Simulation summary

- ZnPd2Si2 in C2/m: PET-OMat-S (machine-learned potential) atomic volume 16.3 Å³ per atom
- Al2S3 in Cm: rVV10 atomic volume 20.1 Å³ per atom
- KNa2Au3SbP in R3m: SCAN atomic volume 24.4 Å³ per atom
- In4NP2As in R3m, pressurized to 8 GPa: DFT-r2SCAN atomic volume 21.7 Å³ per atom
- Sn3PbSi in R3m: DFT (LDA) atomic volume 30.8 Å³ per atom
- NiPtCl6 in R-3: BLYP atomic volume 22.5 Å³ per atom
- SrRh2As2 in I4/mmm: DFT-PBEsol atomic volume 19.3 Å³ per atom
- As4Se3SCl4 in Cm: HSE06+D3(BJ) atomic volume 23.9 Å³ per atom